Calculations on a disordered solid solution of BAs$_{0.508}$P$_{0.492}$ [F$\bar{4}$3m] with DFT-HSE06 yield a theoretical band gap of 1.9 eV.

Calculations on a Sr dopant on a Ba site (Sr$_{\mathrm{Ba}}$) in Ba$_{3}$P$_{2}$Se$_{8}$ [P2$_{1}$/c] (4e site at (0.42, 0.52, 0.33), most favorable growth conditions for the defect) with r2SCAN+rVV10 with HSE06 band edges yield a formation energy for E$_{F}$ in the middle of the band gap of 0.38 eV.

With DFT-r2SCAN, we obtain for the (101) surface of Fe6GeSi [P4/mmm] (ending in 2 Fe over GeSi) a work function of 3.8 eV.

With r2SCAN+rVV10, we obtain for a (1 0 1) slab of Ag$_{2}$Ti$_{2}$P$_{2}$S$_{11}$ [Pnma] (2 S termination above AgS, from the bulk band edges) a VBM depth below vacuum of 5.8 eV.

Calculations on a (1 0 $\bar{1}$) slab of ordered GeTe$_{0.5}$S$_{0.5}$ [P2$_{1}$/m] (Te termination above Ge) with DFT-r2SCAN yield a surface energy γ of 0.2 J m-2.

With r2SCAN+rVV10 with HSE06 band edges, we obtain for N on O's site in Bi2S6O21 [P-1] (site 2i at 0.27 0.72 0.44) a ZPL of the conduction-band-to-defect transition (initial charge state 0) of 4.00 eV, a lattice relaxation energy for electron capture by the 0 charge state of 1.53 eV, a ⟨ħω⟩ (e⁻ capture, initial q = 0) of 89 meV, a lower bound to the Huang-Rhys S factor for electron capture at a centre in charge state 0 of 17.2, a classical CC-diagram barrier to nonradiative electron trapping by a defect of charge 0 of 1.00 eV and a vertical emission energy for radiative electron capture by the 0 state of 2.47 eV.

With r2SCAN+rVV10 with HSE06 band edges, we obtain for a S-on-Se antisite (S$_{\mathrm{Se}}$) in WMoSe$_{2}$S$_{2}$ [P$\bar{6}$m2] (optimal growth conditions for forming the defect) a formation energy for E$_{F}$ in the middle of the band gap of -0.08 eV.

With DFT-r2SCAN, we obtain for dilute-limit V incorporation in SrPdIn$_{4}$ [Cmcm] (remark: it replaces Pd) a ΔH$_{soln}$ (at solute saturation) of 1.09 eV, a ΔV of 8.0 Å³ per solute atom and a solute magnetic moment of 2.6 μ_B.